Crystal; Space group; System; Functional; Result
MgGa2Te4; I-4; -; MS1; reciprocal of the direction-averaged inverse hole effective mass 0.339 m₀
V2MoTi; Immm; -; r2SCAN; "cell length a 4.358 Å; b-axis lattice constant 4.353 Å; cell length c 6.156 Å; ρ_calc 6.989 g/cc; mean distance to the closest neighbouring atom 2.665 Å; mean Ti–neighbor distance (8 nearest neighbors) 2.666 Å"
WRhNi4; F-43m; -; mBEEF; formation energy per atom -0.05 eV/atom
CaLaYAg; P4mm; -; PET-OMat-S (machine-learned potential); B0 28 GPa
NbMo2Se2Te4; P3m1; at 1.5 GPa; rVV10; density of states N(E) averaged over approximately EF ± 0.2 eV 0.513 states/eV per atom
Ge5S2Se3; R-3m; -; PBEsol; formation energy per atom -0.25 eV/atom
GaAl4N5; R3m; -; PBEsol; formation energy per atom -1.27 eV/atom
Mg4RhZn; P4/mmm; -; PBEsol; lowest zone-centre optic mode frequency (negative when imaginary) 66.51 cm⁻¹